DFT results

Calculations on LiThPdGe₂ in I-4m2, tetragonal with r2SCAN yield a 4s orbital population per Ge atom (occupied states) of 1.3, a band center ε_4s − E_F of occupied Ge states of -8.74 eV, a 4p orbital population per Ge atom (occupied states) of 3.0 and a band center ε_4p − E_F of occupied Ge states of -2.76 eV. Calculations on Fe2Co3Ga in P-3m1 with r2SCAN yield a 4p orbital population per Ga atom (occupied states) of 2.8 and a band center ε_4p − E_F of occupied Ga states of -4.03 eV. Calculations on Mn₂PuSe₄ in Cmcm, orthorhombic with r2SCAN yield a 3d orbital population per Mn atom (occupied states) of 5.3, a band center ε_3d − E_F of occupied Mn states of -3.52 eV, a 6d orbital population per Pu atom (occupied states) of 2.1, a 5f orbital population per Pu atom (occupied states) of 5.3, a band center ε_5f − E_F of occupied Pu states of -1.07 eV and a 4p orbital population per Se atom (occupied states) of 4.7. With r2SCAN, we obtain for Sr₂Mg₃AgSn₄ in P-4m2, tetragonal a 4d orbital population per Ag atom (occupied states) of 9.8, a band center ε_4d − E_F of occupied Ag states of -4.65 eV, a 5s orbital population per Sn atom (occupied states) of 1.7, a band center ε_5s − E_F of occupied Sn states of -7.18 eV, a 5p orbital population per Sn atom (occupied states) of 3.8 and a band center ε_5p − E_F of occupied Sn states of -2.08 eV. With r2SCAN, we obtain for Ca₃Mg₂Au₂P₄ in P-3m1, trigonal a 5d orbital population per Au atom (occupied states) of 9.6, a band center ε_5d − E_F of occupied Au states of -5.92 eV, a 3p orbital population per P atom (occupied states) of 4.8 and a band center ε_3p − E_F of occupied P states of -3.57 eV. Calculations on YHf4Ru5 in P4/mmm with r2SCAN yield a 4d orbital population per Y atom (occupied states) of 2.1, a band center ε_4d − E_F of occupied Y states of -2.16 eV, a 5d orbital population per Hf atom (occupied states) of 2.8, a band center ε_5d − E_F of occupied Hf states of -2.79 eV, a 4d orbital population per Ru atom (occupied states) of 7.4 and a band center ε_4d − E_F of occupied Ru states of -2.43 eV. With r2SCAN, we obtain for La₂AgAl₆Si₄ in R-3m, rhombohedral a 3p orbital population per Al atom (occupied states) of 2.0, a band center ε_3p − E_F of occupied Al states of -4.29 eV, a 3p orbital population per Si atom (occupied states) of 3.1 and a band center ε_3p − E_F of occupied Si states of -3.22 eV. With r2SCAN, we obtain for AcCuSbH in P3m1, trigonal a 6d orbital population per Ac atom (occupied states) of 2.2, a 5f orbital population per Ac atom (occupied states) of 0.5, an occupied Ac 5f band center relative to the valence band maximum of -3.04 eV, a 3d orbital population per Cu atom (occupied states) of 9.7, an occupied Cu 3d band center relative to the valence band maximum of -3.05 eV and a 5s orbital population per Sb atom (occupied states) of 1.5. With r2SCAN, we obtain for Pt8Ga2Sb in C2/m a 5s orbital population per Sb atom (occupied states) of 1.6, a band center ε_5s − E_F of occupied Sb states of -10.49 eV, a 5p orbital population per Sb atom (occupied states) of 3.1 and a band center ε_5p − E_F of occupied Sb states of -5.14 eV. Calculations on Mg2Cu6Al5 in Pm-3 with r2SCAN yield a 3d orbital population per Cu atom (occupied states) of 9.7, a band center ε_3d − E_F of occupied Cu states of -3.76 eV, a 3p orbital population per Al atom (occupied states) of 2.7 and a band center ε_3p − E_F of occupied Al states of -3.75 eV. Calculations on Y₆CO₃N₂ in C2/m, monoclinic with r2SCAN yield a 4d orbital population per Y atom (occupied states) of 1.6, a band center ε_4d − E_F of occupied Y states of -3.88 eV, a 2p orbital population per C atom (occupied states) of 3.4, a band center ε_2p − E_F of occupied C states of -2.45 eV, a 2p orbital population per O atom (occupied states) of 4.9 and a band center ε_2p − E_F of occupied O states of -6.04 eV. With r2SCAN, we obtain for Sc₂OsRh in Fm-3m, cubic a 3d orbital population per Sc atom (occupied states) of 1.8, a band center ε_3d − E_F of occupied Sc states of -2.09 eV, a 5d orbital population per Os atom (occupied states) of 7.3, a band center ε_5d − E_F of occupied Os states of -1.75 eV, a 4d orbital population per Rh atom (occupied states) of 8.4 and a band center ε_4d − E_F of occupied Rh states of -2.48 eV. Calculations on Y₂MgRh₅B₂ in P4/mbm, tetragonal with r2SCAN yield a 4d orbital population per Y atom (occupied states) of 2.1, a band center ε_4d − E_F of occupied Y states of -2.94 eV, a 4d orbital population per Rh atom (occupied states) of 8.3, a band center ε_4d − E_F of occupied Rh states of -2.74 eV, a 2p orbital population per B atom (occupied states) of 2.4 and a band center ε_2p − E_F of occupied B states of -4.06 eV. Calculations on TlCuHfSeS2 in Cmcm with r2SCAN yield a 4p orbital population per Se atom (occupied states) of 4.7, an occupied Se 4p band center relative to the valence band maximum of -3.48 eV, a 3p orbital population per S atom (occupied states) of 4.7 and an occupied S 3p band center relative to the valence band maximum of -3.58 eV. With r2SCAN, we obtain for Sc2MgRh3 in P-3m1 a 3d orbital population per Sc atom (occupied states) of 1.8, a band center ε_3d − E_F of occupied Sc states of -2.47 eV, a 4d orbital population per Rh atom (occupied states) of 8.6 and a band center ε_4d − E_F of occupied Rh states of -2.40 eV. With r2SCAN+rVV10, we obtain for KScGeCl₆ in P-31c, trigonal a 3p orbital population per K atom (occupied states) of 6.0, an occupied K 3p band center relative to the valence band maximum of -12.04 eV, a 3d orbital population per Sc atom (occupied states) of 1.5, a 4s orbital population per Ge atom (occupied states) of 2.0, an occupied Ge 4s band center relative to the valence band maximum of -5.30 eV and a 4p orbital population per Ge atom (occupied states) of 1.5.